Crystal; Symmetry; Method; Longitudinal sound velocity v_l (polycrystalline average) [km/s]; Shear-wave speed in the polycrystal [km/s]; Debye temperature θ_D calculated from elastic constants [K]; observed
CsRbPa2Se6; Fm-3m; r2SCAN, from the elastic constants; 4.07; 2.24; 223; -
cubic MgZrF6; -; r2SCAN, from the elastic constants; 6.69; 3.63; 452; -
SrNi2GeP; P4/nmm; PBEsol, from the elastic constants; 4.86; 2.83; 363; -
K2CaSnTe4; I-42m; r2SCAN+rVV10, from the elastic constants; 2.64; 1.37; 135; -
elpasolite Rb2NaAlF6; Fm-3m; r2SCAN, from the elastic constants; 4.79; 2.76; 377; -
GdAuAl3; P4/nmm; r2SCAN, from the elastic constants; 4.55; 2.38; 293; -
Li2HgS2; I4/mmm; PBEsol, from the elastic constants; 2.90; 1.14; 110; -
KPbBi; P6_3mc; r2SCAN+rVV10, from the elastic constants; 2.36; 1.33; 129; -
Ra2AcBiO6; C2/m; r2SCAN, from the elastic constants; 4.18; 2.03; 255; -
KGd2N2; I4/mmm; r2SCAN, from the elastic constants; 3.76; 2.30; 237; -
SrV2O6; C2/m; r2SCAN+rVV10, from the elastic constants; 4.25; 2.42; 264; -
NaZn4Sb3; R-3m; PBE, from the elastic constants; 3.05; 1.59; 175; -
Ti6PdSb2; P-62m; PBEsol, from the elastic constants; 5.71; 3.08; 393; -
YCuTe2; P3m1; r2SCAN, from the elastic constants; 3.86; 2.10; 227; -
beta-RuP4; -; r2SCAN+rVV10, from the elastic constants; 8.12; 4.93; 645; -
UMoB4; Pbam; r2SCAN, from the elastic constants; 7.06; 4.48; 666; -
CaV(BO3)2; P-1; r2SCAN, from the elastic constants; 7.90; 4.16; 615; -
LiAgB2O4; P1; r2SCAN+rVV10, from the elastic constants; 5.02; 2.64; 336; -
UOs2Si2; I4/mmm; PBE, from the elastic constants; 4.79; 2.56; 332; -
Au3Zn; P4/mbm; r2SCAN, from the elastic constants; 3.16; 1.11; 142; -
AgCuHgI4; I-4; r2SCAN+rVV10, from the elastic constants; 2.25; 1.11; 112; -
Ca2Pd2Zn; Immm; PBE, from the elastic constants; 4.25; 2.23; 264; -
EuPd3Si2; P6/mmm; PBE, from the elastic constants; 4.68; 2.36; 301; -
NaY2CuSn2; P3m1; PBEsol, from the elastic constants; 4.41; 2.60; 301; -
BaP3; C2/m; r2SCAN+rVV10, from the elastic constants; 4.65; 2.63; 298; -
Cs2KZn3As3; P-62m; r2SCAN+rVV10, from the elastic constants; 3.77; 2.20; 230; -
rock-salt ZrN; Fm-3m; r2SCAN, from the elastic constants; 8.08; 4.65; 666; Debye temperature = 515 K (B1, calorimetric, computed per mole of metal atoms, not per mole of all atoms, low-temperature specific heat)
Ca2PbI6; P-3m1; r2SCAN+rVV10, from the elastic constants; 2.27; 1.27; 119; -
KBaGaTe5; I4/mcm; r2SCAN+rVV10, from the elastic constants; 3.03; 1.71; 174; -
Mg3SiTe; P4/nmm; r2SCAN, from the elastic constants; 3.88; 2.44; 242; -
RbAl2NbO6; P-31m; r2SCAN+rVV10, from the elastic constants; 5.44; 2.83; 224; -
RaSrAt4; Pm; r2SCAN+rVV10, from the elastic constants; 2.00; 1.03; 93; -